DFT results

Crystal  Space group  Case  Method  Volume [Å³ per atom]
intermetallic ScAgCuIn  F-43m  -2% biaxial strain in the (001) plane  r²SCAN+SOC  17.5